Calculated properties

Task: estimate the LDA result for an ultrathin sheet of NbSSe (P63mc, hexagonal) (number of layers: 1).
Answer: density of states within about 0.2 eV of the Fermi level 0.910 states/eV per atom

Task: estimate the PBEsol result for B33 ZrNi(001) surface (film thickness 6.0 Å).
Answer: density of states within about 0.2 eV of the Fermi level 1.055 states/eV per atom

Q: What does r2SCAN give for the (010) surface plane of TiTaCoAl3 intermetallic (Amm2, orthorhombic) (film thickness 5.5 Å)?
A: The density of states within about 0.2 eV of the Fermi level is 0.767 states/eV per atom.

Task: estimate the PBE result for Ta3GeSi5(001) surface (C2, monoclinic) (film thickness 6.6 Å).
Answer: density of states within about 0.2 eV of the Fermi level 0.772 states/eV per atom

Task: estimate the PBE result for the (010) surface plane of lautite (CuAsS) (Pnma, orthorhombic) (film thickness 7.7 Å).
Answer: density of states within about 0.2 eV of the Fermi level 0.317 states/eV per atom

Q: What does WC give for theta-TaN(11-20) surface (film thickness 7.3 Å)?
A: The density of states within about 0.2 eV of the Fermi level is 0.523 states/eV per atom.

Task: estimate the PBEsol result for a (110) film of Au (about 13 Å thick, with Pt for the outermost Au).
Answer: density of states within about 0.2 eV of the Fermi level 0.608 states/eV per atom

Task: estimate the PBE result for PbSn (Pmma).
Answer: density of states within about 0.2 eV of the Fermi level 0.176 states/eV per atom

Q: What does PBEsol give for the (100) surface plane of lanthanum palladium antimonide (LaPd2Sb2) (P4/nmm, tetragonal) (film thickness 9.3 Å)?
A: The density of states within about 0.2 eV of the Fermi level is 0.540 states/eV per atom.

Q: What does PBEsol give for the (110) surface plane of platinum palladium silicide (PtPdSi) (F-43m, cubic) (film thickness 10.1 Å)?
A: The density of states within about 0.2 eV of the Fermi level is 0.398 states/eV per atom.

Task: estimate the PBE result for tantalum niobium nitride (TaNbN) (P4/nmm, tetragonal).
Answer: density of states within about 0.2 eV of the Fermi level 0.534 states/eV per atom

Q: What does PBE give for the (11-20) surface of BeGeAs2 (R3m) (5.8 Å film) (remark: doubtful)?
A: The density of states within about 0.2 eV of the Fermi level is 0.261 states/eV per atom.

Task: estimate the PBEsol result for a (100)-oriented film of Ag3Sn intermetallic (~7 Å thick) (remark: doubtful).
Answer: density of states within about 0.2 eV of the Fermi level 0.303 states/eV per atom

Q: What does vdW-DF-cx give for the (001) surface plane of TiAl2 intermetallic (I41/amd, tetragonal) (film thickness 6.1 Å) (remark: doubtful)?
A: The density of states within about 0.2 eV of the Fermi level is 0.425 states/eV per atom.

Q: What does PBE give for C49 TiSi2(001) surface (film thickness 7.2 Å) (remark: doubtful)?
A: The density of states within about 0.2 eV of the Fermi level is 0.456 states/eV per atom.

Task: estimate the optB88-vdW result for an ultrathin sheet of NbSnS3Se (Cm, monoclinic) (number of layers: 1).
Answer: density of states within about 0.2 eV of the Fermi level 0.205 states/eV per atom

Q: What does optB88-vdW give for an ultrathin sheet of HfSeTe (P3m1, trigonal) (2-layer slab)?
A: The density of states within about 0.2 eV of the Fermi level is 0.163 states/eV per atom.

Task: estimate the r2SCAN result for the (001) surface plane of Al2Cu intermetallic (P2/m, monoclinic) (film thickness 6.6 Å).
Answer: density of states within about 0.2 eV of the Fermi level 0.478 states/eV per atom

Task: estimate the PBEsol result for AlB2-type ThAl2(11-20) surface (film thickness 11.0 Å).
Answer: density of states within about 0.2 eV of the Fermi level 0.633 states/eV per atom

Task: estimate the PBE result for the (11-20) surface of CoNiAs2 (P-3m1) (5.4 Å film).
Answer: density of states within about 0.2 eV of the Fermi level 0.787 states/eV per atom

Task: estimate the r2SCAN result for Hf2GeSi3 (C2).
Answer: density of states within about 0.2 eV of the Fermi level 0.283 states/eV per atom

Q: What does LDA give for the (001) surface of Ni3Sn4 (C2/m) (14.9 Å film)?
A: The density of states within about 0.2 eV of the Fermi level is 0.539 states/eV per atom.

Task: estimate the PBE result for the (11-20) surface plane of niobium vanadium nitride (Nb3VN4) (P-6m2, hexagonal) (film thickness 7.3 Å).
Answer: density of states within about 0.2 eV of the Fermi level 0.621 states/eV per atom

Q: What does r2SCAN give for the (11-20) surface plane of tungsten molybdenum carbide (WMo2C3) (P-6m2, hexagonal) (film thickness 7.2 Å) (remark: doubtful)?
A: The density of states within about 0.2 eV of the Fermi level is 0.362 states/eV per atom.